Calculated properties

gas-phase electron-impact dissociative ionization e + YCl3(AsH3) → YCl2(AsH3)⁺ + Cl + 2e
functional: CCSD(T)//ωB97X-D3(BJ)
remark: not checked against measurements
thermochemical threshold energy at 0 K: 11.34 eV

gas-phase DEA reaction e⁻ + HfCl → Hf + Cl⁻
functional: r2SCAN-D4//ωB97X-D3(BJ)
remark: not checked against measurements; an atom's spin-orbit lowering may be too small
thermochemical threshold energy at 0 K: 1.54 eV

reaction Ge(SiCl3)Cl3(g) + e⁻ → GeCl3⁻(g) + SiCl3(g)
functional: r2SCAN-D4//ωB97X-D3(BJ)
remark: not checked against measurements
thermochemical threshold energy at 0 K: -1.04 eV

the gas-phase dissociative ionization e⁻ + H2CN → HCN + H⁺ + 2 e⁻, parent molecule: methaniminyl radical
functional: CCSD(T)//ωB97X-D3(BJ)
remark: not checked against measurements
thermochemical threshold energy at 0 K: 14.67 eV

gas-phase electron-impact dissociative ionization e + SnCl3Br → SnCl3⁺ + Br + 2e
functional: CCSD(T)//ωB97X-D3(BJ)
remark: not checked against measurements
thermochemical threshold energy at 0 K: 11.70 eV

gas-phase ion-pair formation e⁻ + Y(MeCp)2 → Y(MeCp)⁺ + MeCp⁻ + e⁻
functional: r2SCAN-D4//ωB97X-D3(BJ)
remark: not checked against measurements
thermochemical threshold energy at 0 K: 7.84 eV

electron-attachment-induced fragmentation of vapor-phase TaCl3(NH2) into TaCl2(NH2)⁻ and neutral Cl
functional: PBE0-D3(BJ)//ωB97X-D3(BJ)
remark: not checked against measurements; a ground state's spin is unsure
thermochemical threshold energy at 0 K: 3.70 eV

gas-phase dissociative electron attachment e⁻ + ZrCpMe3 → ZrCpMe2⁻ + CH3
functional: r2SCAN-D4//ωB97X-D3(BJ)
remark: not checked against measurements; a ground state's spin is unsure
thermochemical threshold energy at 0 K: 2.64 eV

electron ionization of gaseous Ru(CO)3(N2) with neutral loss of Ru(CO)3 to leave N2⁺ and 2 free electrons
functional: B2GP-PLYP-D3(BJ)//ωB97X-D3(BJ)
remark: not checked against measurements
thermochemical threshold energy at 0 K: 16.53 eV

gas-phase electron-impact dissociative ionization e + RuO2F2 → RuO2F⁺ + F + 2e
functional: PBE0-D3(BJ)//ωB97X-D3(BJ)
remark: not checked against measurements; the double hybrid and the other functionals disagree; a ground state's spin is unsure
thermochemical threshold energy at 0 K: 13.86 eV

electron-attachment-induced fragmentation of vapor-phase SnFI2 into SnFI⁻ and neutral I
functional: ωB97M-V//ωB97X-D3(BJ)
remark: not checked against measurements
thermochemical threshold energy at 0 K: -0.81 eV

the gas-phase dissociative electron attachment e⁻ + BH2(OMe) → BH2⁻ + OCH3
functional: CCSD(T)//ωB97X-D3(BJ)
remark: not checked against measurements; a ground state's spin is unsure
thermochemical threshold energy at 0 K: 5.77 eV

gas-phase electron-impact dissociative ionization e + RuO2 → RuO⁺ + O + 2e
functional: r2SCAN-D4//ωB97X-D3(BJ)
remark: not checked against measurements; a ground state's spin is unsure
thermochemical threshold energy at 0 K: 14.30 eV

the gas-phase dissociative ionization e⁻ + Ni(OAc) → Ni⁺ + OAc + 2 e⁻
functional: PBE0-D3(BJ)//ωB97X-D3(BJ)
remark: not checked against measurements
thermochemical threshold energy at 0 K: 11.56 eV

the gas-phase dissociative electron attachment e⁻ + CoCp(CO) → Co(CO)⁻ + Cp
functional: ωB97M-V//ωB97X-D3(BJ)
remark: not checked against measurements; spin-contaminated
thermochemical threshold energy at 0 K: 3.20 eV

dissociative electron capture by gaseous Si2HCl5 to give Si(SiCl3)Cl2 + H⁻, parent molecule: pentachlorodisilane
functional: PBE0-D3(BJ)//ωB97X-D3(BJ)
remark: not checked against measurements
thermochemical threshold energy at 0 K: 2.94 eV

gas-phase ion-pair formation e⁻ + Ga(EtCp)Me → GaMe⁺ + EtCp⁻ + e⁻
functional: r2SCAN-D4//ωB97X-D3(BJ)
remark: not checked against measurements
thermochemical threshold energy at 0 K: 7.43 eV

electron ionization of gaseous AsH2(CF3) with neutral loss of AsH2 to leave CF3⁺ and 2 free electrons
functional: B2GP-PLYP-D3(BJ)//ωB97X-D3(BJ)
remark: not checked against measurements
thermochemical threshold energy at 0 K: 11.70 eV

gas-phase ion-pair formation e⁻ + BMe2F → BMeF⁺ + CH3⁻ + e⁻
functional: CCSD(T)//ωB97X-D3(BJ)
remark: not checked against measurements
thermochemical threshold energy at 0 K: 11.36 eV

the gas-phase ion-pair formation e⁻ + AlMe2(OSiH3) → AlMe(OSiH3)⁺ + CH3⁻ + e⁻
functional: CCSD(T)//ωB97X-D3(BJ)
remark: not checked against measurements
thermochemical threshold energy at 0 K: 10.02 eV

dissociative electron capture by SiF3(OH) in the gas phase giving SiF3 + OH⁻
functional: ωB97M-V//ωB97X-D3(BJ)
remark: not checked against measurements
thermochemical threshold energy at 0 K: 4.26 eV

the gas-phase ion-pair formation e⁻ + SeH(SiMe3) → Se(SiMe3)⁺ + H⁻ + e⁻
functional: PBE0-D3(BJ)//ωB97X-D3(BJ)
remark: not checked against measurements
thermochemical threshold energy at 0 K: 10.99 eV

the gas-phase dissociative ionization e⁻ + HCOOMe → OCH3 + HCO⁺ + 2 e⁻, parent molecule: methyl formate
functional: r2SCAN-D4//ωB97X-D3(BJ)
thermochemical threshold energy at 0 K: 12.49 eV

reaction SiCl2(C2H4)(g) + e⁻ → SiCl2⁻(g) + C2H4(g)
functional: PBE0-D3(BJ)//ωB97X-D3(BJ)
remark: not checked against measurements
thermochemical threshold energy at 0 K: -0.14 eV

gas-phase dissociative ionization e⁻ + ZrCl3(Me-amd) → ZrCl2(Me-amd) + Cl⁺ + 2 e⁻, Me-amd: N,N'-dimethylacetamidinato
functional: r2SCAN-D4//ωB97X-D3(BJ)
remark: not checked against measurements
thermochemical threshold energy at 0 K: 17.82 eV

gas-phase dissociative electron attachment e⁻ + ZrCl3(OMe) → ZrCl2(OMe)⁻ + Cl
functional: ωB97M-V//ωB97X-D3(BJ)
remark: not checked against measurements
thermochemical threshold energy at 0 K: 4.03 eV

gas-phase dissociative electron attachment e⁻ + SiH3(OMe) → SiH2(OMe)⁻ + H
functional: ωB97M-V//ωB97X-D3(BJ)
remark: not checked against measurements
thermochemical threshold energy at 0 K: 2.56 eV

the gas-phase dissociative electron attachment e⁻ + NiOI → NiI⁻ + O
functional: PBE0-D3(BJ)//ωB97X-D3(BJ)
remark: not checked against measurements; a ground state's spin is unsure
thermochemical threshold energy at 0 K: 1.78 eV

the gas-phase dissociative ionization e⁻ + [AlBr3]2 → AlBr3⁺ + AlBr3 + 2 e⁻
functional: B2GP-PLYP-D3(BJ)//ωB97X-D3(BJ)
remark: not checked against measurements
thermochemical threshold energy at 0 K: 11.71 eV

gas-phase dissociative ionization e⁻ + AlF3(NCMe) → AlF3⁺ + MeCN + 2 e⁻, NCMe: acetonitrile
functional: ωB97M-V//ωB97X-D3(BJ)
remark: not checked against measurements; unsure, as CCSD(T) disagrees
thermochemical threshold energy at 0 K: 15.49 eV

the gas-phase dissociative electron attachment e⁻ + MoCp(OMe) → MoCp + OCH3⁻
functional: ωB97M-V//ωB97X-D3(BJ)
remark: not checked against measurements
thermochemical threshold energy at 0 K: 3.38 eV

the gas-phase ion-pair formation e⁻ + Pt(CO)2(PH3) → Pt(CO)2⁻ + PH3⁺ + e⁻
functional: ωB97M-V//ωB97X-D3(BJ)
remark: not checked against measurements
thermochemical threshold energy at 0 K: 9.91 eV